| Formula | System | Functional | Remark | Segregation energy from the fifth atomic layer to the top atomic layer (a site that bears an adatom) (negative if favourable) [eV] | Segregation energy from the fifth atomic layer to the third atomic layer (negative if favourable) [eV] |
|---|---|---|---|---|---|
| H-covered 2×2 AlN(0001) with adsorbed N adatoms | neutral B atom on Al's site, 1.00 nm² simulation cell | ωB97M-V//r2SCAN+rVV10 | r2SCAN+rVV10 missed its lab check; includes a rearrangement of the surface; the dopant has lost some of that site's bonds | -0.12 | -0.24 |